First-principles data

| Formula | Case | Method | Remark | Lower limit of log10(uptake rate on TiSi$_{2}$(001) / uptake rate on SiO$_{2}$) at 400 °C | Lower limit of log10(uptake rate on TiSi$_{2}$(001) / uptake rate on SiO$_{2}$) at 550 °C | Upper estimate of the log10 relative uptake rate, TiSi$_{2}$ (001) versus SiO$_{2}$, at 400 °C | Upper estimate of the log10 relative uptake rate, TiSi$_{2}$ (001) versus SiO$_{2}$, at 550 °C |
|---|---|---|---|---|---|---|---|
| bare TiSi$_{2}$(001) (C54 phase) vs OH-terminated amorphous SiO$_{2}$ (4.1 groups/nm²) | initial uptake of MoCl5 after the inhibitor acetylacetone (enol) (100 Pa; a full layer wherever it stays), under 10 Pa of precursor | transition-state theory on optB88-vdW//r2SCAN+rVV10 (no better than guessing on published processes) | r2SCAN+rVV10 missed its lab check on sticking probabilities; first steps on ideal surfaces, not a film's selectivity; one patch of a glass that a learned potential made; the limits are for a further step that takes 1 s or no time; the slab has a lower form; this approach missed its lab check on selectivity; uptake on SiO2 may be too low; uptake on TiSi2(001) may be too high | -3.0 | -5.0 | 0.4 | 1.0 |